DFT results

MgCd2C3N6 in C2/m, no. 12
functional: SevenNet-0 (machine-learned potential)
atomic volume: 13 Å^3/atom

(100)-oriented Ga3AsSb2 surface in Imm2, no. 44, 6.3 Å slab
functional: PET-MAD-S 1.6 (machine-learned potential)
surface energy σ: 0.6 J/m^2

BaSrZnTeO6 in F-43m, no. 216
functional: DFT-PBEsol
B_0: 137 GPa

(001)-oriented rock salt SnTe surface, 12.6 Å slab
functional: DFT-PBEsol
remark: doubtful: the k-points may have missed a band edge, or a crossing of bands
conduction band minimum below the vacuum level: 3.6 eV
experiment: SnTe (cubic, Fm-3m): electron affinity = 4.5 eV (298 K)